First-principles data

monoclinic NbTaGa$_2$O$_8$ in P2 was studied in hybrid DFT (HSE06), where its enthalpy of mixing ΔH$_{mix}$ from the P2/c end members GaTaO$_4$ and GaNbO$_4$ equals -0.151 meV/atom.